Simulation summary

La3TaS7 in P63, no. 173, Ca replacing La by r2SCAN, against HSE06's band edges -> position of the defect's donor level below E_CBM 1.80 eV, acceptor ionization energy ΔEA from the valence band edge 0.60 eV, ionization energy of the deepest defect level, measured from the nearer band edge 0.60 eV, photon energy at the acceptor emission maximum 1.52 eV, defect capture barrier Eb (classical) 1.28 eV
YBi3O6 in R-3, Pb on Bi's site by r2SCAN, against HSE06's band edges -> position of the defect's donor level below E_CBM 2.46 eV, ionization energy of the deepest defect level, measured from the nearer band edge 1.05 eV, acceptor ionization energy ΔEA from the valence band edge 1.05 eV
CuZnAl2GeSi2BN8 in Pc, Fe on Al's site by r2SCAN, against HSE06's band edges -> position of the defect's donor level below E_CBM 3.67 eV, acceptor ionization energy ΔEA from the valence band edge 2.00 eV, ionization energy of the deepest defect level, measured from the nearer band edge 1.76 eV
ScAlO3 perovskite in Pnma, no. 62, interstitial Ni atom by r2SCAN, against HSE06's band edges -> position of the defect's donor level below E_CBM 2.43 eV, ionization energy of the deepest defect level, measured from the nearer band edge 2.59 eV